Ra2PbTeO6 (110) (No. 225), 9.2 Å film by r2SCAN+rVV10 -> electron affinity 3.67 eV
Nb3Au2 (No. 139), La-for-Nb substitution (La(Nb)) (next to 5 Au and 9 Nb), 1 in 15 by GGA-PBEsol -> substitutional energy 1.25 eV
Cu2FeAlO4 (No. 164) by r2SCAN+rVV10 -> largest local spin magnetic moment μ_spin 4.003 μ_B
Pb3Cd2S5 (C2/m) by HSE06 hybrid DFT -> calculated band gap 1.55 eV